DFT results

At the ωB97M-V//ωB97X-D3(BJ) level, the gas-phase dissociation GaH3(NH3)⁺ (in loosely held pieces) → GaH3 + NH3⁺ (remark: not checked against measurements) shows a D(0 K) of 2.37 eV. At the ωB97M-V//ωB97X-D3(BJ) level, the gas-phase dissociation IrCp(PMe3)⁺ → IrCp + PMe3⁺ (remark: not checked against measurements) shows a D(0 K) of 4.90 eV. At the ωB97M-V//ωB97X-D3(BJ) level, gas-phase elimination of atomic fluorine from MoO2F2⁺ yielding MoO2F⁺ (remark: not checked against measurements) shows a D(0 K) of 3.09 eV. According to ωB97M-V//ωB97X-D3(BJ), the gas-phase dissociation AsH2(iPr)⁺ → AsH2 + iPr⁺ (remark: not checked against measurements) has a D(0 K) of 1.03 eV. According to ωB97M-V//ωB97X-D3(BJ), the gas-phase dissociation Ir(CO)2⁺ → Ir(CO) + CO⁺ (remark: not checked against measurements; a ground state's spin is unsure; the ion may have a lower form) has a D(0 K) of 7.70 eV. According to ωB97M-V//ωB97X-D3(BJ), the gas-phase dissociation GeMe2(SiH3)⁻ → GeMe(SiH3) + CH3⁻ (remark: not checked against measurements) has a D(0 K) of 3.79 eV. At the ωB97M-V//ωB97X-D3(BJ) level, the gas-phase dissociation Sb(NMe2)2⁻ → Sb(NMe2) + NMe2⁻ (remark: not checked against measurements; a ground state's spin is unsure) shows a D(0 K) of 2.73 eV. At the ωB97M-V//ωB97X-D3(BJ) level, the gas-phase dissociation ZrOBr⁻ → ZrBr + O⁻ (remark: not checked against measurements; unsure, as CCSD(T) disagrees; spin-contaminated; a ground state's spin is unsure) shows a D(0 K) of 7.89 eV. According to ωB97M-V//ωB97X-D3(BJ), the gas-phase dissociation Ta(O)Me⁺ → TaMe + O⁺ (remark: not checked against measurements) has a D(0 K) of 14.23 eV. At the ωB97M-V//ωB97X-D3(BJ) level, the gas-phase dissociation Ni(PMe3)⁺ → Ni⁺ + PMe3 (remark: not checked against measurements; unsure, as CCSD(T) disagrees; the double hybrid and the other functionals disagree) shows a D(0 K) of 3.35 eV. At the ωB97M-V//ωB97X-D3(BJ) level, gas-phase elimination of atomic chlorine from HfHCl⁺ yielding HfH⁺ (remark: not checked against measurements; spin-contaminated) shows a D(0 K) of 4.69 eV. At the ωB97M-V//ωB97X-D3(BJ) level, the gas-phase dissociation Zr(OiPr)2⁺ → Zr(OiPr)⁺ + OiPr (remark: not checked against measurements) shows a D(0 K) of 5.25 eV. According to ωB97M-V//ωB97X-D3(BJ), the gas-phase dissociation GeFBr⁺ → GeF⁺ + Br (remark: not checked against measurements) has a D(0 K) of 0.59 eV. According to ωB97M-V//ωB97X-D3(BJ), the gas-phase dissociation IrHCl⁻ → IrCl + H⁻ (remark: not checked against measurements) has a D(0 K) of 4.79 eV. According to ωB97M-V//ωB97X-D3(BJ), the gas-phase dissociation SnMeF⁻ → SnF⁻ + CH3 (remark: not checked against measurements) has a D(0 K) of 2.26 eV. According to ωB97M-V//ωB97X-D3(BJ), the gas-phase dissociation SiH3(OH)⁺ → SiH3 + OH⁺ (remark: not checked against measurements) has a D(0 K) of 7.40 eV.